According to r2SCAN+rVV10, the reaction Mo(cht)(CO)3 → C10H7MoO3* + H* (by C-H scission; Mo(cht)(CO)3 = tricarbonyl(cycloheptatriene)molybdenum) at a full inhibitor layer of aniline (bound by aniline → C6H6N* + ½ H2; 2.7 per nm²), less one molecule per cell, on clean tungsten (110) surface (1.48 nm² cell) has an interatomic distance between the reacting carbon and hydrogen atoms at the transition state of 1.60 Å, an interatomic distance between the reacting hydrogen and tungsten atoms at the transition state of 1.92 Å and an interatomic distance between the reacting carbon and tungsten atoms at the transition state of 2.19 Å.
According to transition-state theory on optB88-vdW//r2SCAN+rVV10, TiBr4 adsorbed on a full inhibitor layer of aniline (bound by aniline → C6H6N* + ½ H2; 5.4 per nm²), less one molecule per cell, on bare Cu(111) (1.48 nm² cell) (remark: not checked against measurements; with estimated vibrations) has a log10 of the rate coefficient for molecular desorption in s⁻¹ at 250 °C of 12.5.
According to transition-state theory on optB88-vdW//r2SCAN+rVV10, the reaction O-[C4H12NSi]* + MoCl5 → O-MoCl4* + [C4H12NSi]Cl at a full inhibitor layer of bis(dimethylamino)dimethylsilane (bound by SiMe2(NMe2)2 + H* → SiC4H12N* + C2H7N; 1.7 per nm²), less one molecule per cell, on amorphous HfO2 with 6.7 OH per nm² (1.19 nm² cell, gas at 10 Pa) (remark: not checked against measurements; its electronic state is in doubt; one patch of a glass that a learned potential made; with estimated vibrations) has a base-10 logarithm of the unimolecular rate constant from the adsorbed state in s⁻¹ at 400 °C of 6.5.
According to r2SCAN+rVV10, the reaction O-H* + Hf(NMe2)4 → O-Hf(NMe2)3* + HNMe2 (Hf(NMe2)4 = tetrakis(dimethylamido)hafnium) at a full inhibitor layer of aniline (bound by aniline + OH* → C6H6N* + H2O; 3.3 per nm²) on hydroxyl-covered hexagonal La2O3(0001) (OH coverage 10.0 nm⁻²) (1.20 nm² cell) (remark: an unconfirmed saddle; the slab has a lower form; the surface has many forms, and lower ones may exist) has an interatomic distance between the reacting hydrogen and nitrogen atoms at the transition state of 3.29 Å, an interatomic distance between the reacting hafnium and oxygen atoms at the transition state of 2.85 Å, an interatomic distance between the reacting oxygen and hydrogen atoms at the transition state of 0.97 Å and an interatomic distance between the reacting hafnium and nitrogen atoms at the transition state of 2.12 Å.
At the transition-state theory on optB88-vdW//r2SCAN+rVV10 level, the reaction O-[C3H9Si]* + MoO2Cl2 → O-MoOCl2(O[C3H9Si])* at a full inhibitor layer of (dimethylamino)trimethylsilane (bound by SiMe3(NMe2) + H* → SiC3H9* + C2H7N; 2.8 per nm²) on wurtzite ZnO(0001) surface hydroxylated with 5.6 OH/nm² at bridging sites (1.44 nm² cell, gas at 10 Pa) (remark: not checked against measurements; from a constrained structure, not a true saddle; other bonds change too; the polar slab has an unscreened field; the top may be a constrained point on the way into the layer; with estimated vibrations) shows a common logarithm of the net per-site reaction rate in s⁻¹ at 250 °C, competition from other reactions ignored of -10.0, a common logarithm of the net per-site reaction rate in s⁻¹ at 400 °C, competition from other reactions ignored of -8.1 and a common logarithm of the net per-site reaction rate in s⁻¹ at 550 °C, competition from other reactions ignored of -7.0.
At the transition-state theory on optB88-vdW//r2SCAN+rVV10 level, MoO2Cl2 adsorbed on a full inhibitor layer of octylphosphonic acid (bound by OctPO3H2 → PC8H18O3* + ½ H2; 5.9 per nm²), less one molecule per cell, on clean molybdenum (110) surface (1.54 nm² cell) (remark: not checked against measurements; it binds more strongly between the inhibitors; the reference layer relaxed to a lower form; with estimated vibrations) shows a molecular desorption activation energy from the local Arrhenius slope at 400 °C of 0.84 eV, a log10 of the rate coefficient for molecular desorption in s⁻¹ at 250 °C of 8.3, a log10 of the rate coefficient for molecular desorption in s⁻¹ at 400 °C of 10.2 and a log10 of the rate coefficient for molecular desorption in s⁻¹ at 550 °C of 11.3.
At the HSE06-D3(BJ)//r2SCAN+rVV10 level, (1,3-cyclohexadiene)(methylcyclopentadienyl)iridium adsorbed on a full inhibitor layer of (dimethylamino)trimethylsilane (bound by SiMe3(NMe2) + H* → SiC3H9* + C2H7N; 2.8 per nm²), less one molecule per cell, on amorphous SiO2 surface bearing 4.1 OH groups per nm² (1.45 nm² cell) (remark: not checked against measurements; one patch of a glass that a learned potential made; the slab has a lower form) shows a non-dissociative adsorption energy (negative if bound) of -0.79 eV.
At the rev-vdW-DF2//r2SCAN+rVV10 level, triethylaluminium adsorbed on a full inhibitor layer of butanethiol (bound by BuSH → C4H9S* + ½ H2; 5.7 per nm²) on clean ruthenium (0001) surface (1.57 nm² cell) (remark: not checked against measurements) shows a non-dissociative adsorption energy (negative if bound) of -0.48 eV.
According to transition-state theory on rev-vdW-DF2//r2SCAN+rVV10, bis(ethylbenzene)molybdenum adsorbed on clean amorphous Al2O3 (1.11 nm² cell) (remark: this method missed its lab check on desorption; crowded by its periodic images; includes a rearrangement of the surface; one patch of a glass that a learned potential made) has a molecular desorption activation energy from the local Arrhenius slope at 250 °C of 1.48 eV, a log10 of the rate coefficient for molecular desorption in s⁻¹ at 150 °C of 1.5, a log10 of the rate coefficient for molecular desorption in s⁻¹ at 250 °C of 4.9, a log10 of the rate coefficient for molecular desorption in s⁻¹ at 350 °C of 7.2 and a log10 of the rate coefficient for molecular desorption in s⁻¹ at 450 °C of 8.8.
At the transition-state theory on optB88-vdW//r2SCAN+rVV10 level, the reaction MoO2Cl2 → MoO2Cl* + Cl* on Co(0001), with a full layer of H in fcc hollows (0.84 nm² cell, gas at 10 Pa) (remark: r2SCAN+rVV10 missed its lab check on sticking probabilities; an unconfirmed saddle; another reaction may be faster; the product can fall back, so it assumes a further step that takes 1 s; with estimated vibrations) shows a common logarithm of the net per-site reaction rate in s⁻¹ at 150 °C, competition from other reactions ignored of -23.4, a common logarithm of the net per-site reaction rate in s⁻¹ at 250 °C, competition from other reactions ignored of -21.3, a common logarithm of the net per-site reaction rate in s⁻¹ at 350 °C, competition from other reactions ignored of -19.8 and a common logarithm of the net per-site reaction rate in s⁻¹ at 450 °C, competition from other reactions ignored of -18.8.
At the optB88-vdW//r2SCAN+rVV10 level, bis(ethylcyclopentadienyl)ruthenium adsorbed on a full inhibitor layer of 3-hexyne (bound by hexyne + H* → C6H11*; 2.7 per nm²) on amorphous MoO3 with 4.1 OH/nm² (model of the native oxide on Mo) (1.46 nm² cell) (remark: not checked against measurements; one patch of a glass that a learned potential made) shows a non-dissociative adsorption energy (negative if bound) of -0.93 eV.
At the rev-vdW-DF2//r2SCAN+rVV10 level, the reaction Mo(C6H6)* + H2 → Mo(H2)* + C6H6 (with further changes of bonds, with the co-reactant's H-H bond parted) on Si(100)-(2×1), with one H on each dimer atom, carrying the product of Mo(C6H6)2 → Mo(C6H6)* + C6H6 (1.18 nm² cell) (remark: not checked against measurements; a lower path may exist; other bonds change too; the precursor's own reaction is doubtful; the products lie above the transition state; the reference surface isn't in its lowest form; the reference surface relaxed to a lower form; the saddle covers only an earlier part of the step) shows an apparent barrier (transition state vs. separated reactants) of 0.22 eV.